tetragonal Ba2Cd2BiAsF2 (P4mm, No. 99) ((001) biaxial strain, ε = +1%) was studied in PBE, where its unit-cell parameter a equals 4.622 Å, its c lattice constant equals 9.746 Å, its density equals 6.552 g/cc, its mean nearest-neighbour distance equals 2.794 Å, its shortest bond length from Bi to its first coordination sphere equals 3.011 Å and its longest Bi–X distance (X = first-shell neighbor) equals 3.011 Å.
rhombohedral Co2Ni3Si10 (R-3m, No. 166) ((0001) biaxial strain, ε = +1.6%) was studied in PBEsol, where its unit-cell parameter a equals 3.834 Å, its c lattice constant equals 45.94 Å, its density equals 4.896 g/cc, its mean nearest-neighbour distance equals 2.292 Å, its shortest bond length from Ni to its first coordination sphere equals 2.302 Å and its longest Ni–X distance (X = first-shell neighbor) equals 2.392 Å.
cubic EuAu4Sb12 (Im-3, No. 204) was studied in PBE+U, where its unit-cell parameter a equals 9.913 Å.
monoclinic Co3Ni2Si10 (C2/m, No. 12) was studied in PBEsol, where its unit-cell parameter a equals 11.90 Å, its b-axis lattice constant equals 5.322 Å, its c lattice constant equals 8.425 Å, its density equals 5.050 g/cc, its mean nearest-neighbour distance equals 2.297 Å and its β angle of the conventional unit cell equals 134.9 °.
tetragonal LaFeSi (P4/nmm, No. 129) (-0.5% [110] uniaxial strain) was studied in PBEsol, where its unit-cell parameter a equals 4.036 Å, its c lattice constant equals 7.038 Å, its density equals 6.454 g/cc, its mean nearest-neighbour distance equals 2.528 Å, its shortest bond length from La to its first coordination sphere equals 2.987 Å and its longest La–X distance (X = first-shell neighbor) equals 3.303 Å. When unstrained LaFeSi (PbFCl type, P4/nmm) is measured, a = 4.062, c = 7.179 Å.
rhombohedral Co3Cu4 (R-3m, No. 166) ((0001) biaxial strain, ε = +2%) was studied in PBEsol, where its unit-cell parameter a equals 2.517 Å, its c lattice constant equals 43.00 Å, its density equals 9.104 g/cc, its mean nearest-neighbour distance equals 2.506 Å, its shortest bond length from Co to its first coordination sphere equals 2.504 Å and its longest Co–X distance (X = first-shell neighbor) equals 2.517 Å.
monoclinic ordered Hf0.25Ti0.75Si (Pm, No. 6) (+2% [010] uniaxial strain) was studied in PBE, where its unit-cell parameter a equals 5.067 Å, its b-axis lattice constant equals 3.754 Å, its c lattice constant equals 6.583 Å, its density equals 5.761 g/cc, its mean nearest-neighbour distance equals 2.528 Å and its shortest bond length from Si to its first coordination sphere equals 2.433 Å.
monoclinic Mg2Zn5O7 (Cm, No. 8) was studied in PBEsol, where its unit-cell parameter a equals 13.96 Å, its b-axis lattice constant equals 3.238 Å, its c lattice constant equals 7.891 Å, its density equals 4.882 g/cc, its mean nearest-neighbour distance equals 1.970 Å and its β angle of the conventional unit cell equals 111.6 °.
Within rev-vdW-DF2, monoclinic Cd2Si2As3Br3 (Cm, No. 8) is found to have a unit-cell parameter a of 19.69 Å, a b-axis lattice constant of 3.712 Å, a c lattice constant of 6.605 Å, a density of 5.184 g/cc, a mean nearest-neighbour distance of 2.611 Å and a β angle of the conventional unit cell of 98.39 °.
CoPt3GeSi3 (Pm) (+1% biaxial strain in the (010) plane) was studied in PBE, where its unit-cell parameter a equals 5.563 Å, its b-axis lattice constant equals 3.526 Å, its c lattice constant equals 6.065 Å, its density equals 11.18 g/cc, its mean nearest-neighbour distance equals 2.391 Å and its shortest bond length from Ge to its first coordination sphere equals 2.380 Å.
monoclinic Co2TiAl4 (Cm, No. 8) (-0.75% [001] uniaxial strain) was studied in r²SCAN, where its unit-cell parameter a equals 9.182 Å, its b-axis lattice constant equals 2.858 Å, its c lattice constant equals 7.080 Å, its density equals 4.897 g/cc, its mean nearest-neighbour distance equals 2.493 Å and its shortest bond length from Co to its first coordination sphere equals 2.438 Å.
Within PBE, hexagonal PrNiAs (P63/mmc, No. 194) is found to have a unit-cell parameter a of 4.135 Å and a c lattice constant of 16.35 Å.